Formula & Symmetry & System & Functional & Remark & Static dielectric constant & lab value \\
\hline
Zn2GeSiN4 & I-4 & - & GGA-PBEsol & - & 10.1 & - \\
CsHO & Cmc2_1 & +3% biaxial strain in the (001) plane, other dimensions held & GGA-PBEsol & - & 15.6 & - \\
NaYRuH6 & F-43m & - & GGA-PBEsol & - & 12.2 & - \\
Zn3Hg2MgS6 & Cm & - & GGA-PBEsol & doubtful & 11.1 & - \\
La2HfZrN2O4 & C2 & - & GGA-PBEsol & - & 46.6 & - \\
KRb3Cl4F4 & Amm2 & - & r2SCAN meta-GGA & - & 7.7 & - \\
anticotunnite lithium sulphide & - & -1.5% biaxial strain in the (100) plane, other dimensions held & r2SCAN meta-GGA & - & 13.0 & - \\
barium trisulfide (BaS3) & Aea2 & - & GGA-PBEsol & doubtful & 9.8 & - \\
Mg2SrP2O8 & P-3 & - & r2SCAN meta-GGA & - & 7.0 & - \\
NbLaCa2O6 & R3 & at 8 GPa & r2SCAN meta-GGA & - & 18.1 & NbLaCa2O6 (P21/c) at ambient pressure: static permittivity 23 (ceramic, at microwave frequency) \\
ordered Mg2In0.5Ga0.5AsN4 & Pm & on the lattice of Mg4InGaSb2N8 & r2SCAN meta-GGA & - & 10.7 & - \\
CdZnRb2OSe2 & Cm & - & r2SCAN meta-GGA & - & 10.5 & - \\
Cd2MgBeTe4 & P-42m & +1.6% biaxial strain in the (001) plane, other dimensions held & GGA-PBEsol & - & 10.6 & - \\
Mg5Se2Te3 & I-4m2 & -0.8% uniaxial strain along [001] & GGA-PBEsol & - & 7.8 & - \\
YCdAsSe & R3m & - & r2SCAN meta-GGA & - & 10.8 & - \\
double perovskite AlLiK2H6 & - & -0.8% biaxial strain in the (001) plane & r2SCAN meta-GGA & - & 8.8 & - \\